When Ag4 Sb1 Se4(110) (C2/m, No. 12) (slab thickness = 14.7 Å) is calculated with HSE06, the DOS near EF (about ±0.2 eV) is 0.238 states/eV per atom.
We ran r2SCAN on a Mnᵢ⁰ center in Ga1 Ge1 Mn1 (I4/mmm, No. 139) (30-atom supercell) and found that its DOS near EF (about ±0.4 eV) is 0.440 states/eV per atom, its spin polarisation of the electronic states near the Fermi level is -7.43 %, its M_tot per cell is 32.75 μB and its maximum site-projected spin moment is 3.219 μB.
We ran WC on a (110) thin film of Ga1 Ni2 Zr1 (thickness ≈ 8 Å) and found that its DOS near EF (about ±0.2 eV) is 0.610 states/eV per atom.
When a (010) thin film of Ag3 F7 Mn1 (ca. 11 Å thick, in the ordered crystal's own setting, outermost Ag sites occupied by Na) is calculated with PBEsol, the maximum site-projected spin moment is 2.492 μB.